Simulation summary

[r2SCAN+rVV10//rev-vdW-DF2] the reaction Rh(cod)(Cp)* → Rh(Cp)* + cod* on Rh(111) precovered with 5.1 H per nm², 1.57 nm² cell, cod: 1,5-cyclooctadiene (remark: the same calculation in rev-vdW-DF2 missed its lab check on clean surfaces' barriers; DFT didn't follow the whole path; the slab's lower magnetic state isn't used; the clean surface's value is doubtful): change in apparent activation energy relative to the clean surface, both measured from the gas phase = -0.05 eV